## AuCu2Sn3 in Cm, +1.5% biaxial strain in the (001) plane
DFT (r2SCAN) results
d$_{max}$ from Cu to its first coordination shell: 2.895 angstrom
lattice strain Δd/d$_0$ of the (001) planes: -1.445 %

## CuC5N3H4S in P21, -1% biaxial strain in the (001) plane
PBE+D3(BJ) results
d$_{max}$ from Cu to its first coordination shell: 1.981 angstrom
lattice strain Δd/d$_0$ of the (001) planes: 1.255 %

## monoclinic InCu$_7$O$_4$ in #12, biaxially strained by +1.5% in the (001) plane
DFT (PBEsol) results
d$_{max}$ from Cu to its first coordination shell: 1.847 angstrom
lattice strain Δd/d$_0$ of the (001) planes: -2.412 %

## YBCO (YBa2Cu3O7)
DFT (r2SCAN) results
d$_{max}$ from Cu to its first coordination shell: 2.271 angstrom

## monoclinic CuZr in #8, biaxially strained by +1.2% in the (100) plane
DFT (PBEsol) results
d$_{max}$ from Cu to its first coordination shell: 3.170 angstrom
lattice strain Δd/d$_0$ of the (100) planes: -1.847 %

## AgCu7O4 in P2/m, -0.75% biaxial strain in the (010) plane
DFT (PBEsol) results
d$_{max}$ from Cu to its first coordination shell: 1.845 angstrom
lattice strain Δd/d$_0$ of the (010) planes: 1.361 %

## orthorhombic Ni$_2$CuSn in #40
DFT (PBEsol) results
d$_{max}$ from Cu to its first coordination shell: 2.795 angstrom

## BaCuF4 in Cmc21, -2% uniaxial strain along [001]
DFT (PBEsol) results
d$_{max}$ from Cu to its first coordination shell: 2.190 angstrom
average transverse strain: 0.700 %

## monoclinic Cu$_2$CdSnO$_4$ in #12, biaxially strained by -1.5% in the (001) plane
DFT (PBE) results
d$_{max}$ from Cu to its first coordination shell: 1.858 angstrom
lattice strain Δd/d$_0$ of the (001) planes: 1.595 %

## orthorhombic CuSbS$_2$ in #62, +1% uniaxial strain parallel to [001]
DFT (PBEsol) results
d$_{max}$ from Cu to its first coordination shell: 2.289 angstrom
average transverse strain: -0.289 %

## orthorhombic Ag$_3$Cu$_3$Sn$_2$ in #38, biaxially strained by +1% in the (010) plane
DFT (PBE) results
d$_{max}$ from Cu to its first coordination shell: 3.194 angstrom
lattice strain Δd/d$_0$ of the (010) planes: -1.330 %

## orthorhombic LaCu$_4$Ni in #65, biaxially strained by -1% in the (001) plane
DFT (PBEsol) results
d$_{max}$ from Cu to its first coordination shell: 2.517 angstrom
lattice strain Δd/d$_0$ of the (001) planes: 0.865 %

## orthorhombic NbCoCu in #74, +1.2% uniaxial strain parallel to [001]
DFT (PBEsol) results
d$_{max}$ from Cu to its first coordination shell: 2.393 angstrom
average transverse strain: -0.426 %

## orthorhombic Cu$_2$CoSnS$_4$ in #42, biaxially strained by -1% in the (001) plane
DFT (PBEsol) results
d$_{max}$ from Cu to its first coordination shell: 2.259 angstrom
lattice strain Δd/d$_0$ of the (001) planes: 1.344 %

## CuInW2O8 in C2/c, +0.5% biaxial strain in the (001) plane
DFT (PBEsol) results
d$_{max}$ from Cu to its first coordination shell: 2.361 angstrom
lattice strain Δd/d$_0$ of the (001) planes: -0.406 %

## orthorhombic Cu$_2$FeSiTe$_4$ in #42, biaxially strained by -1.6% in the (001) plane
DFT (PBEsol) results
d$_{max}$ from Cu to its first coordination shell: 2.522 angstrom
lattice strain Δd/d$_0$ of the (001) planes: 1.921 %

## monoclinic CuGaSeTe in #9, biaxially strained by +1% in the (100) plane
DFT (PBE) results
d$_{max}$ from Cu to its first coordination shell: 2.602 angstrom
lattice strain Δd/d$_0$ of the (100) planes: -0.609 %

## orthorhombic LiCuInS$_3$ in #44, at 6 GPa
DFT (PBE) results
d$_{max}$ from Cu to its first coordination shell: 2.305 angstrom
(V − V$_0$)/V$_0$: -8.969 %

## orthorhombic AgCuSe in #63, at 5 GPa
DFT (PBEsol) results
remark: doubtful
d$_{max}$ from Cu to its first coordination shell: 2.379 angstrom
(V − V$_0$)/V$_0$: -11.22 %

## Cu2H2OS in Pm, -1.6% biaxial strain in the (001) plane
DFT (PBE) results
d$_{max}$ from Cu to its first coordination shell: 2.317 angstrom
lattice strain Δd/d$_0$ of the (001) planes: 2.503 %

## orthorhombic CuInSnO$_4$ in #26, at 7.5 GPa
DFT (r2SCAN) results
d$_{max}$ from Cu to its first coordination shell: 2.245 angstrom
(V − V$_0$)/V$_0$: -5.058 %

## orthorhombic RhCu in #51, -1.2% uniaxial strain parallel to [010]
DFT (PBE) results
d$_{max}$ from Cu to its first coordination shell: 2.691 angstrom

## Co2NiCu2 in Imm2, -0.5% biaxial strain in the (010) plane
DFT (PBEsol) results
d$_{max}$ from Cu to its first coordination shell: 2.508 angstrom
lattice strain Δd/d$_0$ of the (010) planes: 0.648 %

## CaCuOS in Pmmm, at 3 GPa
DFT (PBE) results
d$_{max}$ from Cu to its first coordination shell: 2.201 angstrom
(V − V$_0$)/V$_0$: -4.029 %

## AuCuIn in Cmcm, +2% biaxial strain in the (001) plane
DFT (PBE) results
d$_{max}$ from Cu to its first coordination shell: 2.848 angstrom
lattice strain Δd/d$_0$ of the (001) planes: -2.132 %

## trigonal CuAgInSn in #156, biaxially strained by +1% in the (10$\bar{1}$0) plane
DFT (PBEsol) results
remark: doubtful
d$_{max}$ from Cu to its first coordination shell: 2.696 angstrom

## orthorhombic MoNiCuAl in #47, biaxially strained by +0.5% in the (001) plane
DFT (PBEsol) results
d$_{max}$ from Cu to its first coordination shell: 2.648 angstrom
lattice strain Δd/d$_0$ of the (001) planes: -0.628 %

## triclinic CuMnO$_2$ in #2
DFT (PBE) results
d$_{max}$ from Cu to its first coordination shell: 1.848 angstrom

## CuAl5 in Pmmn
DFT (r2SCAN) results
d$_{max}$ from Cu to its first coordination shell: 2.836 angstrom

## orthorhombic CoCu$_2$Al in #71, biaxially strained by -0.75% in the (001) plane
DFT (PBEsol) results
d$_{max}$ from Cu to its first coordination shell: 2.889 angstrom
lattice strain Δd/d$_0$ of the (001) planes: 0.472 %

## monoclinic VCuBr$_2$F in #10, at 5 GPa
DFT (r2SCAN) results
d$_{max}$ from Cu to its first coordination shell: 2.507 angstrom
(V − V$_0$)/V$_0$: -8.542 %

## enargite Cu$_3$AsS$_4$, biaxially strained by +1.5% in the (001) plane
DFT (PBEsol) results
d$_{max}$ from Cu to its first coordination shell: 2.299 angstrom
lattice strain Δd/d$_0$ of the (001) planes: -0.866 %